Calculated properties

Calculations on PtIr$_{3}$ (Pm$\bar{3}$m, no. 221) with GGA-PBE yield a B$_{0}$ of 314 GPa.
With GGA-PBEsol, we obtain for Al2AsSb (Pmn21) a CBM effective mass of 0.34 m_e.